DFT results

r²SCAN run on AlCNSi [P3m1], (0001) biaxial strain, ε∥ = +2.4%, ε⊥ = 0 finished: lowest ω_opt(Γ) (< 0 if imaginary) = 259.3 cm-1, one-third of the trace of the high-frequency dielectric tensor = 5.456, long-wavelength refractive index n∞ averaged over polarisation directions = 2.336, Δn (ne − no) = -0.027